Calculated properties

r²SCAN gives ScMg2In (P4/mmm) a Re(ε) at 633 nm of -1.1 and a dielectric loss factor ε″ at 633 nm wavelength of 18.
r²SCAN predicts that Ca3Cu2Sb3 (Cmcm) has a Re(ε) at 633 nm of 9.4 and a dielectric loss factor ε″ at 633 nm wavelength of 10.